DFT results

* amorphous In-Ga oxide (In:Ga = 1:2), O atom (bonded to 3 Ga; 2.77 Å from the defect) at an O vacancy (charge 0; the missing O was bonded to 3 Ga; nearest metals Ga at 1.4 Å, Ga at 1.6 Å, Ga at 2.3 Å, In at 3.2 Å and In at 3.7 Å): DFT (r2SCAN) (remark: not checked against measurements; a learned potential made the glass; includes a lasting rearrangement of the glass; with the core hole its sign may differ) O 1s XPS binding energy shift (initial-state approximation) referenced to the mean of all O sites in the defect-free film 0.65 eV, O 1s binding energy shift without final-state effects, relative to the same atom in the absence of the defect 0.45 eV
* the reaction RuCl2(CO)3* + Zn* → RuCl(CO)3* + ZnCl* on Ru(0001) precovered with 15.7 Zn per nm², 1.59 nm² cell: optB88-vdW//rev-vdW-DF2 (remark: the same calculation in rev-vdW-DF2 missed its lab check on clean surfaces' barriers; it may split as it lands) activation energy relative to the separately adsorbed reactants 0.06 eV
* α-Al2O3 (R-3c), Hf on Al's site next to Si on Al's site, charge +1, spin 1/2, about C3 symmetry: PBEsol on HSE06 geometries (remark: this charge is never the stable one) total spin population on the Al atoms 0.03 electrons, total spin population on the Hf atoms 0.12 electrons, total spin population on the O atoms 0.47 electrons, total spin population on the Si atoms 0.39 electrons
* BN (F-43m), S on N's site next to a vacancy of B, in its lowest form at each charge: DFT (r2SCAN) (remark: not checked against measurements) relaxation volume ΔV$_{rel}$ of the -1 charge state, Fermi energy at the valence band edge 6.6 Å³, defect relaxation volume in charge state -1 at E$_{F}$ = E$_{CBM}$ 6.1 Å³, dΔE_f/dε for (001) in-plane biaxial strain (positive in tension), q = -1, ε$_{F}$ = 0 at the VBM -255 meV/%, strain sensitivity of the defect formation energy under [110] uniaxial tensile stress, signed minimum over orientations (q = -1, Fermi level at VBM) -227 meV/%, formation energy change per unit tensile strain under [110] uniaxial stress, highest value over orientations, q = -1, E$_{F}$ at the valence band maximum -30 meV/%
* amorphous In-Ga-O with In:Ga = 1:5, O atom (bonded to 3 Ga at 1.82 to 2.02 Å), defect-free, quenched sample 7: r²SCAN with semicore states (remark: such values missed their lab check; a learned potential made the glass) ¹⁷O quadrupole coupling constant (C_Q) 4.80 MHz
* amorphous InGaZnO4 with 6.9 OH per nm², band of the O-H stretch of OH bonded to Ga (one mode per cell) at the reacting site before the step O-ZrCl3* + H2O → O-ZrCl2(OH)* + HCl (earlier: ZrCl4 binds at O-H and loses Cl as HCl), 1.2 nm² cell: DFT (PBEsol) (remark: not checked against measurements; one small patch, and a learned potential made the glass; other bonds also changed, which the equation doesn't show) IR intensity per cell with the field normal to the surface 14 km/mol
* initially bare W(100), after adsorbing 5.0 F per nm², reaction F(g) → F(surface), 0.80 nm² cell: r²SCAN+rVV10 (remark: this method missed its lab check; r2SCAN+rVV10's magnetism here may be an artefact) average ΔE of reaction over the coverage range from zero to the present coverage -5.65 eV
* zirconium disilicide (Cmcm, #63), In$_{\mathrm{i}}$ migration, axes c < a < b: DFT (r2SCAN) Bader charge of In in the lowest-energy configuration -0.14 e, In magnetic moment in the lowest-energy configuration 0 Bohr magnetons, ΔV$_{rel}$ (ground state) 23.3 Å³, d$_{min}$(In-Si) in the lowest-energy configuration 2.62 Å, d$_{min}$(In-Zr) in the lowest-energy configuration 2.89 Å
* 3C-silicon carbide (F-43m, #216), Co$_{\mathrm{Si}}$ center, 3C polytype, charge 0, spin 1/2, about Cs symmetry, nucleus: Si with 4 C at 1.86 to 1.89 Å, 3.13 Å from the atom with the most spin: DD-PBE0 on HSE06 geometries spin density integrated over the atom's Voronoi cell 0.015 electrons
* amorphous In-Zn oxide (In:Zn = 5:1), O atom (of a hydroxyl; neighbours In at 2.12 Å (which has 5 O), In at 2.21 Å (6 O); H at 0.993 Å; 0.99 Å from the defect) at interstitial H (charge +1; as a hydroxyl; nearest metals In at 2.6 Å, In at 2.7 Å, In at 2.8 Å, In at 2.9 Å and In at 3.1 Å), 1 eV broadening, energy scale calibrated to ZnO's measured peak: r²SCAN with half a core hole (remark: such values missed their lab check; a learned potential made the glass) rising-edge energy at 0.25 Mb in the O K-edge absorption spectrum 532.63 eV, E$_{centroid}$ (O K-edge XAS, 528–548 eV) 539.63 eV, 1st peak energy in O K-XANES (of 3 peaks) 534.6 eV, position of the 2nd of 3 oxygen K-edge absorption peaks 539.9 eV, oxygen K-edge NEXAFS peak position (3rd peak out of 3) 544.3 eV
* reaction of H$_{3}$O⁺(aq) with the SiGe model cluster GeH(SiH$_{3}$)(OH)-SiH$_{3}$ that hydrolyzes the Ge–Si bond, 3 further explicit waters, etchant at 1 mol/L, direct path with no adduct: ωB97M-V/SMD//B3LYP-D4 (remark: this method missed its lab check; probably too high, as the hydronium must stay beside the bond) complexation free energy at 25 °C (reactant complex minus separated reactants) 20.6 kJ mol⁻¹, Gibbs free energy of the product complex relative to the separated reactants at 25 °C 7.6 kJ mol⁻¹
* amorphous Si$_{2}$N$_{2}$O (NH$_{2}$: 1.7 nm⁻², OH: 3.4 nm⁻², NH: 3.4 nm⁻²), F atom (in C2HF3O2; bonded to C; one of 3 alike) of reacted CF3COOH (inserted into a surface Si-N bond), coverage 0.85 per nm²: r²SCAN ΔSCF on r²SCAN+rVV10 geometries (remark: its lab check passed, but had no case like this; one small patch, and a learned potential made the glass; the surface is metastable, as it has a lower form; other products may be lower) binding energy E$_{b}$ of the fluorine 1s level with respect to the vacuum level of the surface without adsorbates (calibrated to one measured line) 693.13 eV
* isolated Ag adatom on Rh(111) under 1.5% biaxial compressive strain: transition-state theory on PBEsol (remark: not checked against measurements; only a scale, as the barrier is under 3 kT) Γ$_{hop}$ per path in the easiest direction at 100 °C 9.1e+10 s⁻¹, Γ$_{hop}$ per path in the easiest direction at 250 °C 1.9e+11 s⁻¹, Γ$_{hop}$ per path in the easiest direction at 400 °C 3e+11 s⁻¹
* TiTaN$_{2}$ (I4$_{1}$/amd, #141), vacancy-assisted diffusion of substitutional gallium on nitrogen sites, an ordered alloy: PBEsol on r²SCAN geometries (remark: the same calculation in r2SCAN missed its lab check; diffusion in real samples may be far faster) diffusion activation energy at the equilibrium vacancy concentration, N$_{2}$ reference 4.69 eV
* amorphous In-Zn oxide (In:Zn = 1:2), In atom (bonded to 5 O; 3.25 Å from the defect) at an O vacancy holding two H (charge +2; as one H on metal and a hydroxyl; the missing O was bonded to 1 In and 3 Zn; nearest metals Zn at 1.7 Å, In at 1.9 Å, Zn at 2.2 Å, Zn at 2.7 Å and In at 3.3 Å): DFT (r2SCAN) (remark: not checked against measurements; a learned potential made the glass; without the cell's charged background, about 0.2 eV higher per unit of positive charge; with the core hole its sign may differ) In 1s XPS binding energy shift (initial-state approximation) referenced to the mean of all In sites in the defect-free film 0.37 eV, In 1s binding energy shift without final-state effects, relative to the same atom in the absence of the defect 0.23 eV
* arsenic on the aluminum site near the interface of Al$_{2}$O$_{3}$ on cation-terminated In$_{0.5}$Ga$_{0.5}$As(001), 2.1 Å into the amorphous Al2O3 from interface 1, the upper cation-terminated (001) face of In0.5Ga0.5As against Al2O3, at a site bonded to 6 O: HISS (remark: one site in one model; shallow levels aren't counted; includes a wider rearrangement of the stack) preferred charge state in the p-type limit (Fermi level at the In$_{0.5}$Ga$_{0.5}$As VBM) 2 e, thermodynamically stable charge state at E$_{F}$ = E$_{CBM}$ in In$_{0.5}$Ga$_{0.5}$As 0.00 e
* hafnon (hafnium silicate), La$_{\mathrm{Hf}}$ center, charge +1, spin 1, about C1 symmetry, nucleus: La with 8 O at 2.31 to 2.46 Å, part of the defect, 4.84 Å from the atom with the most spin: hybrid DFT (HSE06) (remark: the defect's images may have set the spin's place; the isotropic part lacks core polarization) principal ¹³⁹La hyperfine coupling of smallest magnitude 3.70 MHz, principal ¹³⁹La hyperfine coupling of second-largest magnitude 14.7 MHz, largest-magnitude principal value of the ¹³⁹La hyperfine tensor 17.0 MHz
* bare Cu(111), surface Cu atom (bonded to 9 Cu, and to Al of the adsorbate; 0.1 Å above the adsorbate-free surface's top heavy atom) beside the adsorbed product of the step AlMe2(OiPr) → AlMe(OiPr)* + Me*, coverage 1.14 per nm²: RPBE ΔSCF on r²SCAN+rVV10 geometries (remark: its lab check passed, but had no case like this; the product may have lower forms) BE(Cu 2p3/2) relative to the Fermi edge with single-line experimental calibration 932.58 eV, ΔE$_{B}$(Cu 2p3/2) relative to the substrate line -0.23 eV
* the reaction 116/5 Ti5Si3(s) + Ti(CH3CH(CH3)O)4(g) → 87/5 Ti5Si4(s) + 14 TiH2(s) + 12 TiC(s) + 4 TiO(s): RPBE//rev-vdW-DF2 (remark: this method missed its lab check, putting depositions too far uphill) ΔE$_{rxn}$ (electronic) -17.06 eV, reaction Gibbs energy at 200 °C with all gaseous species at partial pressures of 1 bar -15.57 eV, reaction Gibbs energy at 300 °C with all gaseous species at partial pressures of 1 bar -14.77 eV, reaction Gibbs energy at 400 °C with all gaseous species at partial pressures of 1 bar -13.95 eV
* α-cristobalite SiO2(101) with 4.9 single silanols per nm², band of the Si-O stretch of O bonded to Ge and Si (mixed with the bend of OH bonded to Ge; Ge-O stretch of O bonded to Ge and Si; 2 modes per cell) at the reacting site before the step Ge-O-H* + Hf(NMe2)4 → Ge-O-Hf(NMe2)3* + HNMe2 (earlier: GeCl4 binds at O-H and loses Cl as HCl, then H2O replaces the grafted group's Cl with OH, releasing HCl (three times)), 1.6 nm² cell: DFT (PBEsol) bond length averaged over the stretching bonds 1.613 Å
* H$_{3}$O⁺-mediated acid hydrolysis of SiH$_{3}$-H at the silicon–hydrogen bond in aqueous media, 3 further explicit waters, etchant at 1 mol/L, direct path with no adduct: ωB97M-V/SMD//B3LYP-D4 (remark: this method missed its lab check; the change with temperature is unreliable; probably too high, as the hydronium must stay beside the bond) ΔG‡ at 80 °C (maximum rise in G from the reactants or any prior minimum) 139.9 kJ mol⁻¹, log10 of the Eyring rate constant per bond (s⁻¹) at 80 °C and 1 M etchant -7.8, ΔG‡ at 160 °C (maximum rise in G from the reactants or any prior minimum) 152.8 kJ mol⁻¹, log10 of the Eyring rate constant per bond (s⁻¹) at 160 °C and 1 M etchant -5.5
* an O vacancy with added H near the interface of orthorhombic Hf0.5Zr0.5O2(100) on amorphous Al2O3, 0.7 Å into the amorphous Al2O3 from interface 1: HISS (remark: one site in one model; a lower structure may be missing; the passivant doesn't stay bonded at the defect; its depth differs with its charge; not checked against measurements) ΔE$_{pass}$ vs. H$_{2}$ molecules (exothermic < 0), E$_{F}$ at midgap of o-Hf$_{0.5}$Zr$_{0.5}$O$_{2}$ -0.09 eV
* β-gallium oxide (C2/m, #12), Ir$_{\mathrm{Ga}}$ center, charge +1, spin 1/2, on the Ga site with 6 O at a mean 2.00 Å, about Cs symmetry, nucleus: Ir with 6 O at 1.95 to 2.04 Å, part of the defect and with the most spin: PBEsol on HSE06 geometries (remark: transition-metal guests' couplings missed their lab check; the orbital term is left out, and may be large; the isotropic part lacks core polarization) anisotropic ¹⁹³Ir hyperfine constant b (A∥ = a + 2b) -20.2 MHz
* CH$_{2}$CN(ads) → CHCN(ads) + H(ads) on RuAl(110) with mixed Al/Ru termination: optB88-vdW//rev-vdW-DF2 (remark: the same calculation in rev-vdW-DF2 missed its lab check) E$_{a}$ from the adsorbed reactant 0.96 eV